Within TASK, extra O atom at an interstitial site near the amorphous Al2O3/amorphous SiO2 interface (0.1 Å into the amorphous SiO2 from interface 2, bonded to 1 Al + 1 O at charge +1, bonded to 3 Al at charge -2) (remark: one site in one model; a metastable level in HSE06; the same calculation in HSE06 missed its lab check) is found to have a 0/-1 CTL referenced to the VBM of amorphous Al2O3 of 0.61 eV and a -1/-2 CTL referenced to the VBM of amorphous Al2O3 of 0.43 eV.